Calculated properties

Task: estimate the harmonic transition-state theory on r2SCAN+rVV10//rev-vdW-DF2 result for CH3CH2I(ads) → CH3CHI(ads) + H(ads) on Ru(0001) with 1.3 nm⁻² of preadsorbed 1,5-cyclooctadiene (1.59 nm² cell, cod: 1,5-cyclooctadiene) (remark: the same calculation in rev-vdW-DF2 missed its lab check on clean surfaces' barriers; a lower path, on which other bonds change too, may exist; may be too fast, as any rise to the separated fragments isn't counted; a reactant or product has no intact minimum; further bonds break past the saddle).
Answer: log10 of the forward rate constant in s⁻¹ (200 °C) 4.5, log10 of the forward rate constant in s⁻¹ (300 °C) 5.9 and log10 of the forward rate constant in s⁻¹ (400 °C) 6.9

Task: estimate the B2GP-PLYP-D3(BJ)//ωB97X-D3(BJ) result for the gas-phase ion-pair formation e⁻ + SnH3(NMe2) → SnH3⁻ + NMe2⁺ (rearranged) + e⁻ (remark: not checked against measurements).
Answer: thermochemical threshold energy at 0 K 6.50 eV

Task: estimate the HSE06 result for a Ba(Mo) center in 2H-molybdenum diselenide (remark: this charge state isn't settled).
Answer: distance from the Ba atom to its nearest neighbour, Se (charge -3) 2.88 Å and displacement of the Ba atom from the lattice site (charge -3) 0.04 Å

Task: estimate the r2SCAN result for Hf on Si's site near the interface of pseudomorphic Si0.75Ge0.25 on Si(001) (in Si0.75Ge0.25, 2.1 Å from interface 1, bonded to 4 Si atoms) (remark: one site in one model; shallow levels aren't counted).
Answer: stable charge across the gap of Si0.75Ge0.25 0.00 e

Q: What does harmonic transition-state theory on r2SCAN+rVV10//rev-vdW-DF2 give for the reaction Mo(CH2CHCH2)Cp(CO)2* → Mo(cyclo[CCHCHCHCH])(CH2CHCH2)(CO)2* + H* on Mo(110) precovered with 4.6 NH per nm² (slab area 1.75 × 10⁻¹⁴ cm² per cell) (remark: the same calculation in rev-vdW-DF2 missed its lab check on clean surfaces' barriers; the barrier may be too high, as the path starts above the reactants' lowest state; may be too fast, as any rise to the separated fragments isn't counted)?
A: The log10 of the forward rate constant in s⁻¹ (200 °C) is -2.8, the log10 of the forward rate constant in s⁻¹ (300 °C) is 0.0, the log10 of the forward rate constant in s⁻¹ (400 °C) is 1.9 and the log10 of the reaction probability per collision from the gas (300 °C, if the layer doesn't block it) is 0.0.

Q: What does rev-vdW-DF2 give for the band of the symmetric Mo-O stretch of OH bonded to Mo (mixed with the motion of the slab's own bonds; one mode per cell) at the reacting site after the step O-MoCl3(OH)* + H2O → O-MoCl2(OH)2* + HCl (earlier: MoCl5 binds at O-H and loses Cl as HCl, then H2O replaces the grafted group's Cl with OH, releasing HCl) on alpha-cristobalite SiO2 (101) surface carrying 4.9 × 10¹⁴ single silanols/cm² (computational cell 1.6 nm² in area) (remark: the product may have lower forms)?
A: The mean length of the stretching bonds is 1.878 Å.

Task: estimate the HSE06 ΔSCF on r2SCAN+rVV10 geometries result for a surface Si atom (bonded to Si and 2 Ge, and to O of the adsorbate; 4.2 Å below the adsorbate-free surface's top heavy atom) beside reacted RuO4 (split into ORu (on Ge and Si), 2 × O (on Ge and Si) and O (on Si)) on bare Si0.5Ge0.5(100), with buckled dimers (p(2×2)) (coverage 0.82 per nm²) (remark: its lab check passed, but had no case like this; one random arrangement of the alloy; other products may be lower).
Answer: core-level Si 2p3/2 binding energy (from the vacuum level of the adsorbate-free surface, calibrated to one measured line) 105.05 eV and core-level Si 2p3/2 binding-energy shift (relative to the substrate's own line) 0.83 eV

Q: What does HSE06-D3(BJ)//r2SCAN+rVV10 give for the etch step (*Si)2SiCl2 + F(g) → (*Si)SiCl2F + *Si• (F• breaking the Si-Si back bond; once the site has reacted with 1 Cl2) on Si(111) capped by a monolayer of Cl, one on each topmost Si (periodic surface cell, 1.15 nm² in area) (remark: not checked against measurements; an adsorbed atom starts beneath the surface; includes the strain of a crowded layer)?
A: The reaction energy (from the separated reactants to the product, at the best site found) is -4.50 eV.

Q: What does r2SCAN give for an O atom (bonded to 3 Ga; 3.64 Å from the defect) at an O vacancy (charge 0; the missing O was bonded to 3 Ga; nearest metals Ga at 1.5 Å, Ga at 1.9 Å, Ga at 2.2 Å, Ga at 3.1 Å and Zn at 3.4 Å) in Ga-Zn-O in the amorphous phase (Ga:Zn at. ratio 2:1) (remark: such values missed their lab check; a learned potential made the glass; includes a lasting rearrangement of the glass)?
A: The quadrupole coupling C_Q of ¹⁷O is 6.15 MHz and the field-gradient asymmetry η is 0.27.

Task: estimate the r2SCAN+rVV10 result for the reaction Si-O + NH3 → Si-NH2 + H-O of one molecule with one Si-O bond in amorphous phase of TiSi2O6 (reaction at Si in 4-fold O coordination, cleaving a representative 1.6 Å bond to O that is linked to 1 Si and 2 Ti at 100° and 151° to the cleaved bond) (remark: a learned potential made the glass; other bonds change too; includes a lasting rearrangement of the glass).
Answer: zero-point correction to the energy of the molecule beside the bond before it reacts (relative to the free gas and the empty glass) 0.16 eV

Q: What does r2SCAN molecular dynamics give for the recoil ejection of Zn from the surface of bare amorphous InGaZnO4 (kick along the outward normal to the Zn atom, which has 3 Zn-O bonds to the surface and lies 1.55 Å below the highest atom, 1.16 nm² cell at 0 K, one trajectory after a recoil of 11.84 eV) (remark: a learned potential made the glass)?
A: The kinetic energy of the Zn along the normal (at 83.82 fs) is 2.28 eV, the kinetic energy of the Zn along the normal (at 104.82 fs) is 1.82 eV and the kinetic energy of the Zn along the normal (at 128.82 fs) is 1.54 eV.

Task: estimate the PBE0-D3(BJ)/SMD//B3LYP-D4 result for the aqueous cleavage of the Si-O bond of the silicon oxynitride cluster model Si(NH2)2(OH)-OSiH3 by HF2⁻ with NH4⁺ (3 extra explicit H2O, [preassociated etchant] = 1 M, associative mechanism) (remark: this method missed its lab check).
Answer: Gibbs energy of the reactant complex relative to the separated reactants (25 °C) 1.4 kJ/mol, Gibbs energy of the first transition state relative to the separated reactants (Si-F forms, 25 °C) 30.8 kJ/mol, Gibbs energy of the first intermediate relative to the separated reactants (adduct, 25 °C) -28.7 kJ/mol, Gibbs energy of the second transition state relative to the separated reactants (H transfer, 25 °C) 2.1 kJ/mol, Gibbs energy of the second intermediate relative to the separated reactants (adduct, 25 °C) -30.3 kJ/mol and Gibbs energy of the third transition state relative to the separated reactants (Si-F forms, 25 °C) -5.0 kJ/mol

Q: What does TASK give for O-vacancy defect near the interface of an amorphous La2O3 film on amorphous SiO2 (site in the amorphous La2O3 film, 6.1 Å off interface 1, CN = 4 (La)) (remark: one site in one model; includes a wider rearrangement of the stack; not converged with the cell's size; the same calculation in HSE06 missed its lab check)?
A: The effective correlation energy U (charge 0) is -0.57 eV.

Q: What does HSE06 on r2SCAN geometries give for InGaZnO4 (R3m) containing 1.4×10²¹ cm⁻³ of I_O defects (2.78% of O sites) (Ga and Zn in different layers, q = 0 dopant with periodic images, nearest neighbors 1 Ga and 3 Zn, r2SCAN lattice of the undoped host, no SOC) (remark: not checked against measurements)?
A: The shift of the conduction band edge on doping (aligned at the host's cores) is -0.150 eV, the spectral weight kept by the conduction band edge is 94 % and the share of the conduction band edge on I is 1.3 %.

Q: What does TASK give for an interface-adjacent O interstitial in the Al2SiO5/GaN(0001) heterostructure (4.6 Å into a-Al2SiO5, interface 2 = N-face (000-1) GaN in contact with Al2SiO5, 2 Al + 1 O bonding in the 0 charge state, 2 Al bonding in the -2 charge state) (remark: one site in one model; a metastable level in HSE06; its depth differs with its charge; the same calculation in HSE06 missed its lab check)?
A: The transition level above valence band of GaN (0/-1) is 0.50 eV.

Q: What does r2SCAN+rVV10 on rev-vdW-DF2 geometries give for an ordered monolayer of the thiol C6H5F9S (R-SH → RS* + ½ H2, R = 1H,1H,2H,2H-perfluorohexyl) on clean Au(111) (Γ = 2.75 molecules nm⁻², 1/cell) (remark: not checked against measurements; without the herringbone reconstruction)?
A: The work function of the uncoated surface is 5.28 eV.